Calculated properties

Calculations on a neutral vacancy on the nickel sublattice in O1-nickel dioxide (27 atoms per supercell) with r2SCAN+rVV10 yield a net spin magnetic moment per cell of 4 μB and a highest spin magnetic moment among all atomic sites of 0.556 μB.
With LDA, we obtain for a neutral Ge vacancy (site 5 of 5) in Sn2Ge5Si5 in P3m1 (36-atom cell) (remark: doubtful: the moment doesn't fit the electron count, so bands are partly filled on this k-mesh) a net spin magnetic moment per cell of 0.649 μB and a highest spin magnetic moment among all atomic sites of 0.128 μB.
Calculations on the neutral copper interstitial in cubic CsRbPdCl6 in F-43m, No. 216 (36 atoms per supercell) with GGA-PBEsol (remark: doubtful: the moment doesn't fit the electron count, so bands are partly filled on this k-mesh) yield a net spin magnetic moment per cell of 0.750 μB and a highest spin magnetic moment among all atomic sites of 0.365 μB.
Calculations on an aluminum substitutional on silicon in monoclinic GeSi2O6 in C2, No. 5 (25% Al doping) with rev-vdW-DF2 yield a net spin magnetic moment per cell of 1 μB and a highest spin magnetic moment among all atomic sites of 0.214 μB.
Calculations on Ge substituting for P in Al4P3N in P-43m (1 in 12) with LDA (remark: doubtful: the moment doesn't fit the electron count, so bands are partly filled on this k-mesh) yield a net spin magnetic moment per cell of 0.830 μB and a highest spin magnetic moment among all atomic sites of 0.286 μB.
With GGA-PBEsol, we obtain for C substituting for N (next to 3 Sn) in Sn3Ge3N8 in R3 (1 in 16) a net spin magnetic moment per cell of 1 μB and a highest spin magnetic moment among all atomic sites of 0.356 μB.
With GGA-PBE, we obtain for In substituting for Si in Ge9Si in R3m (1 in 4) (remark: doubtful) a net spin magnetic moment per cell of 0.411 μB and a highest spin magnetic moment among all atomic sites of 0.035 μB.
With PBE+D3, we obtain for a magnesium substitutional on gallium in monoclinic GaAlO3 (25% Mg doping) a net spin magnetic moment per cell of 1 μB and a highest spin magnetic moment among all atomic sites of 0.114 μB.
Calculations on a sulfur substitutional on chlorine in tetragonal LuBi2O4Cl in P4/mmm, No. 123 (1 of 4 replaced) with GGA-PBE (remark: doubtful) yield a net spin magnetic moment per cell of 0.853 μB and a highest spin magnetic moment among all atomic sites of 0.267 μB.
Calculations on a neutral C vacancy (site 1 of 2) in graphite (C) in P63/mmc (48-atom cell) with rev-vdW-DF2 (remark: doubtful) yield a net spin magnetic moment per cell of 0.480 μB and a highest spin magnetic moment among all atomic sites of 0.077 μB.
Calculations on a neutral Rh-on-Sc antisite in B2 ScRh in Pm-3m (32-atom cell) with r2SCAN+D3(BJ)-ATM (remark: doubtful: the moment doesn't fit the electron count, so bands are partly filled on this k-mesh) yield a net spin magnetic moment per cell of 1.446 μB and a highest spin magnetic moment among all atomic sites of 0.583 μB.
With rSCAN, we obtain for a neutral Al vacancy (site 1 of 2) in ScGaAl2O6 in R3 (40-atom cell) a net spin magnetic moment per cell of 3 μB and a highest spin magnetic moment among all atomic sites of 0.502 μB.
Calculations on an aluminum substitutional on silicon in monoclinic GeSiN2O in P2_1, No. 4 (1 of 6 replaced) with r²SCAN yield a net spin magnetic moment per cell of 1 μB and a highest spin magnetic moment among all atomic sites of 0.175 μB.
With rev-vdW-DF2, we obtain for a neutral B vacancy (site 2 of 2) in BN in P-6m2 (36-atom cell) (remark: doubtful: the moment doesn't fit the electron count, so bands are partly filled on this k-mesh) a net spin magnetic moment per cell of 1.765 μB and a highest spin magnetic moment among all atomic sites of 0.346 μB.
With HSEsol, we obtain for a thallium substitutional on mercury in rhombohedral ordered Mg0.5Hg0.5Se0.5Te0.5 in R3m, No. 160 (14.3% Tl doping) (remark: doubtful) a net spin magnetic moment per cell of 1 μB.
With SCAN, we obtain for a lead substitutional on indium (site 1 of 2) in rhombohedral ordered InAl0.5Ga0.5S3 in R3, No. 146 (1 of 6 replaced) (remark: doubtful) a net spin magnetic moment per cell of 0.250 μB and a highest spin magnetic moment among all atomic sites of 0.041 μB.